First-principles data

PET-OMAD-S+D3(BJ) (machine-learned potential) gives Li$_3$P (lithium phosphide) in P6/mmm a Voigt–Reuss–Hill shear modulus of 16.21 GPa, a polycrystalline Young's modulus (Hill) of 41.65 GPa, an elastic stiffness constant C$_{11}$ of 89.62 GPa, an elastic stiffness constant C$_{12}$ of 12.86 GPa, an elastic stiffness constant C$_{13}$ of -2.63 GPa and an elastic stiffness constant C$_{33}$ of 96.30 GPa.

EAM (force field) predicts that AgAuAl in R3m (remark: doubtful: it relaxed to a cell whose proportions differ from the given one's by over 8%) has a Voigt–Reuss–Hill shear modulus of 27.76 GPa, a polycrystalline Young's modulus (Hill) of 77.20 GPa, an elastic stiffness constant C$_{11}$ of 174.0 GPa, an elastic stiffness constant C$_{12}$ of 110.2 GPa, an elastic stiffness constant C$_{13}$ of 82.55 GPa and an elastic stiffness constant C$_{33}$ of 162.2 GPa.